First-principles data

At the DFT (r2SCAN) level, hexagonal MgZrNb₂Al₃ (space group P6̄m2, hexagonal) shows a net magnetic moment of 0.00 μB/atom.

According to r2SCAN+rVV10, orthorhombic LaTeI (space group Pnma, orthorhombic) has a net magnetic moment of 0.00 μB/atom.

According to r2SCAN+rVV10, rhombohedral TlIn₂Ga₂O₆(AsO₄) (space group R3̄, rhombohedral) has a net magnetic moment of 0.00 μB/atom.

At the DFT (r2SCAN) level, orthorhombic YNi₄Ru (space group Cmmm, orthorhombic) shows a net magnetic moment of 0.53 μB/atom.

According to DFT (r2SCAN), tetragonal LiNi₈Ga₃O₁₆ (space group P4̄m2, tetragonal) (remark: the magnetic order is undecided) has a net magnetic moment of 0.07 μB/atom.

At the DFT (r2SCAN) level, orthorhombic AcTeBr (space group Pnma, orthorhombic) shows a net magnetic moment of 0.00 μB/atom.

At the DFT (r2SCAN) level, rhombohedral CoIr₂B₂ (space group R3̄m, rhombohedral) shows a net magnetic moment of 0.24 μB/atom.

At the r2SCAN+rVV10 level, trigonal Pt₃Bi₄Te₂ (space group P31m, trigonal) shows a net magnetic moment of 0.00 μB/atom.

According to DFT (r2SCAN), monoclinic SrSbO₃ (space group P2₁/c, monoclinic) has a net magnetic moment of 0.00 μB/atom.

According to DFT (r2SCAN), Y6Ni16SnGe6 (space group Fm-3m) has a net magnetic moment of 0.00 μB/atom.

At the r2SCAN+rVV10 level, ilmenite-type MgGeO3 (space group R-3) shows a net magnetic moment of 0.00 μB/atom.

At the HSE06+D3 level, monoclinic Li₂CO₃·H₂O (space group P2₁/c, monoclinic) shows a net magnetic moment of 0.00 μB/atom.

At the DFT (r2SCAN) level, cubic NiIrP₆ (space group Pn3̄, cubic) shows a net magnetic moment of 0.10 μB/atom.

According to DFT (r2SCAN), 6H-perovskite Ba₃CaIr₂O₉ (space group P6₃/mmc, hexagonal) has a net magnetic moment of 0.00 μB/atom.

At the DFT (r2SCAN) level, Pd3PtAl3Ge (space group R3) shows a net magnetic moment of 0.00 μB/atom.

According to DFT (r2SCAN), tetragonal Ag₈As (space group I4/mmm, tetragonal) has a net magnetic moment of 0.00 μB/atom.

At the DFT (r2SCAN) level, Be4ZrN4 (space group I4/m) shows a net magnetic moment of 0.00 μB/atom.

At the r2SCAN+rVV10 level, NaHoGe2Te4 (space group Pm) (remark: 4f moments left out) shows a net magnetic moment of 0.00 μB/atom.

At the DFT (r2SCAN) level, cubic Sc₆Hf₂N₇ (space group P4₃32, cubic) shows a net magnetic moment of 0.00 μB/atom.

According to DFT (r2SCAN), orthorhombic MnAg₅In₂ (space group Pmm2, orthorhombic) has a net magnetic moment of 0.52 μB/atom.

At the DFT (r2SCAN) level, rhombohedral Sc₆HfB₈N₂Cl (space group R3m, rhombohedral) shows a net magnetic moment of 0.00 μB/atom.

At the DFT (r2SCAN) level, ThPt3 (space group R-3m) shows a net magnetic moment of 0.00 μB/atom.

According to DFT (r2SCAN), V3Re4Al (space group I4/mmm) has a net magnetic moment of 0.00 μB/atom.

According to DFT (r2SCAN), orthorhombic CoNiSi (space group Pnma, orthorhombic) has a net magnetic moment of 0.21 μB/atom.

According to DFT (r2SCAN), hexagonal La₂Ta₃Nb₃O₁₈ (space group P6̄, hexagonal) has a net magnetic moment of 0.00 μB/atom.

At the DFT (r2SCAN) level, monoclinic Tl₂Ti₂O₅ (space group C2/m, monoclinic) shows a net magnetic moment of 0.00 μB/atom.

At the hybrid DFT (HSE06) level, Ca6NiCu5As6 (space group Amm2) shows a net magnetic moment of 0.00 μB/atom.

At the DFT (r2SCAN) level, monoclinic BaSc₆Te₈ (space group P2/m, monoclinic) shows a net magnetic moment of 0.00 μB/atom.

At the DFT (r2SCAN) level, BaV2WO6 (space group Amm2) shows a net magnetic moment of 0.00 μB/atom.

At the DFT (r2SCAN) level, Y3BiS6 (space group Ia-3) shows a net magnetic moment of 0.00 μB/atom.

According to DFT (PBEsol), YSiO (space group Cmcm) has a net magnetic moment of 0.00 μB/atom.

According to DFT (r2SCAN), triclinic Lu₇GeNb₇WO₃₂ (space group P1, triclinic) has a net magnetic moment of 0.00 μB/atom.